Simulation summary

- MgPb3SnS5 [R3m], -1.2% uniaxial strain along [0001]: LDA volume 22.8 Å3/atom
- VP [Cmcm]: PBEsol DOS within ~0.2 eV of E_F 0.650 states/eV per atom, Fermi-surface average of v_F 2.902 10⁵ m/s
- K4AuICl2 [P2/m]: HSE06 computed band gap 3.64 eV
- chalcopyrite AgAlS2, under biaxial strain of +2.4% in the (110) plane: PET-OMat-S (machine-learned potential) (remark: without LO-TO splitting) highest-frequency Γ mode without LO–TO splitting 405 cm-1
- Y4SiGeS2 [I-4m2]: HSEsol computed band gap 0.00 eV
- TiHfN2 [R-3m]: HSE06 DOS within ~0.2 eV of E_F 0.324 states/eV per atom, Fermi-surface average of v_F 7.765 10⁵ m/s
- AlIn2P3 [P6322]: r2SCAN crystallographic density D_x 4.958 g/cm3, nearest-neighbor distance averaged over all atoms 2.678 Å, lattice parameter along the a axis 6.534 Å, c 6.332 Å, average distance from Al to its 6 nearest neighbors 2.663 Å, average distance from In to its 6 nearest neighbors 2.708 Å
- Sb3Se2 [R-3m], under biaxial strain of -3.6% in the (0001) plane: PBEsol+SOC volume 26.0 Å3/atom